DFT results

MACE-MPA-0 (machine-learned potential) run on Ga6N5Sb in Pm, neutral nitrogen on the gallium site (site 1 of 6), 24-atom supercell, elemental reference states finished: E_form = 2.05 eV
HSE06 run on L12 Pd3Ti, cadmium on the palladium site, 1 out of 24 finished: substitutional energy = 1.96 eV
r²SCAN+D4 run on Ca2Cu2Sr in P4/mbm, lanthanum on the strontium site, 1 out of 6 finished: substitutional energy = -0.26 eV
BLYP run on Al3Ga3Sr4 in Amm2 (remark: doubtful: it includes the strain energy of another functional's geometry) finished: mixing enthalpy with respect to Cmcm Sr2Ga3 and Cmcm Sr2Al3 = -7.350 meV per atom